[r²SCAN with semicore states] amorphous form of InGaZnO₄, Zn atom (bonded to 5 O at 1.97 to 2.20 Å) (the higher in coupling of 2 such), defect-free, quenched sample 7 (remark: such values missed their lab check; a learned potential made the glass): ⁶⁷Zn NQCC (C_Q) = 25.7 MHz
[LAK on r²SCAN geometries] amorphous 1:1:4 indium-gallium-zinc oxide, Zn atom (bonded to 4 O; 3.68 Å from the defect) at an O vacancy holding two H (charge 0; as two H on metals; the missing O was bonded to 1 In and 3 Zn; nearest metals Zn at 1.9 Å, Zn at 2.1 Å, Zn at 2.3 Å, In at 2.6 Å and Zn at 3.1 Å) (remark: such values missed their lab check; a learned potential made the glass; the sign means little, as η is near 1): ⁶⁷Zn NQCC (C_Q) = -18.9 MHz
[HSE06 on r²SCAN geometries] amorphous 5:1:3 indium-gallium-zinc oxide, Zn atom (bonded to 4 O at 1.94 to 2.06 Å), defect-free, quenched sample 4 (remark: such values missed their lab check; a learned potential made the glass): ⁶⁷Zn NQCC (C_Q) = 21.8 MHz
[LAK on r²SCAN geometries] a-In-Zn-O (cation ratio In:Zn = 1:5), Zn atom (neighbours O at 1.95, 1.97 and 2.15 Å; H at 1.61 Å; nearest metal Zn at 2.68 Å; 1.61 Å from the defect) at interstitial H (charge -1; as H on metal; nearest metals Zn at 1.6 Å, Zn at 1.7 Å, Zn at 2.7 Å, Zn at 2.8 Å and In at 2.8 Å) (remark: such values missed their lab check; a learned potential made the glass; usually not the lowest form at this charge): ⁶⁷Zn NQCC (C_Q) = -27.9 MHz, EFG asymmetry parameter η = 0.64
[HSE06 on r²SCAN geometries] a-Ga-Zn-O (cation ratio Ga:Zn = 1:1), Zn atom (bonded to 4 O; 3.05 Å from the defect) at an O vacancy holding two H (charge +2; as one H on metal and a hydroxyl; the missing O was bonded to 2 Ga and 1 Zn; nearest metals Ga at 1.7 Å, Ga at 2.1 Å, Zn at 2.2 Å, Zn at 3.3 Å and Zn at 3.5 Å) (remark: such values missed their lab check; a learned potential made the glass): ⁶⁷Zn NQCC (C_Q) = 32.8 MHz
[r2SCAN meta-GGA] a-In-Zn-O (cation ratio In:Zn = 1:3), Zn atom (bonded to 5 O; 2.89 Å from the defect) at interstitial H (charge -1; as a hydroxyl; nearest metals Zn at 2.3 Å, Zn at 2.4 Å, Zn at 2.5 Å, Zn at 2.7 Å and Zn at 2.9 Å) (remark: such values missed their lab check; a learned potential made the glass; it may ionize in a larger cell; metals trap two of the electrons, and in HSE06 such forms are almost never as stable as charge +1; includes a lasting rearrangement of the glass): ⁶⁷Zn NQCC (C_Q) = 24.5 MHz, EFG asymmetry parameter η = 0.14
[LAK on r²SCAN geometries] amorphous In-Ga-Zn oxide (In:Ga:Zn = 3:1:2), Zn atom (bonded to 5 O; 3.56 Å from the defect) at an O vacancy (charge 0; the missing O was bonded to 2 In, 1 Ga and 1 Zn; nearest metals Ga at 1.5 Å, In at 1.9 Å, Zn at 2.0 Å, In at 2.6 Å and Ga at 3.0 Å) (remark: such values missed their lab check; a learned potential made the glass; the sign means little, as η is near 1): ⁶⁷Zn NQCC (C_Q) = 13.2 MHz
[LAK on r²SCAN geometries] amorphous 1:2:1 indium-gallium-zinc oxide, Zn atom (bonded to 4 O; 2.35 Å from the defect) at interstitial H (charge -1; as a hydroxyl; nearest metals Zn at 2.3 Å, Zn at 2.4 Å, Ga at 2.5 Å, In at 2.7 Å and In at 3.0 Å) (remark: such values missed their lab check; a learned potential made the glass; metals trap two of the electrons, and in HSE06 such forms are almost never as stable as charge +1): ⁶⁷Zn NQCC (C_Q) = 22.8 MHz
[LAK on r²SCAN geometries] amorphous 4:1:1 indium-gallium-zinc oxide, Zn atom (bonded to 5 O at 1.94 to 2.28 Å), defect-free, quenched sample 1 (remark: such values missed their lab check; a learned potential made the glass): ⁶⁷Zn NQCC (C_Q) = -33.0 MHz
[r2SCAN meta-GGA] amorphous 2:1:3 indium-gallium-zinc oxide, Zn atom (bonded to 4 O; to 3 O without the defect; 2.99 Å from the defect) at an O vacancy holding one H (charge +1; as H on metal; the missing O was bonded to 2 In, 1 Ga and 1 Zn; nearest metals In at 2.1 Å, In at 2.3 Å, Ga at 2.3 Å, Zn at 3.0 Å and Zn at 3.4 Å) (remark: such values missed their lab check; a learned potential made the glass): ⁶⁷Zn NQCC (C_Q) = -28.8 MHz, EFG asymmetry parameter η = 0.74
[HSE06 on r²SCAN geometries] amorphous In-Zn oxide (In:Zn = 1:2), Zn atom (bonded to 4 O at 1.94 to 2.03 Å) (the lower in coupling of 2 such), defect-free, quenched sample 2 (remark: such values missed their lab check; a learned potential made the glass): ⁶⁷Zn NQCC (C_Q) = -13.3 MHz
[r2SCAN meta-GGA] a-In-Zn-O (cation ratio In:Zn = 2:1), Zn atom (bonded to 4 O; 3.95 Å from the defect) at an O vacancy holding one H (charge +1; as H on metal; the missing O was bonded to 3 In and 1 Zn; nearest metals Zn at 2.2 Å, In at 2.2 Å, In at 2.3 Å, In at 2.3 Å and Zn at 3.4 Å) (remark: such values missed their lab check; a learned potential made the glass): ⁶⁷Zn NQCC (C_Q) = -13.2 MHz, EFG asymmetry parameter η = 0.46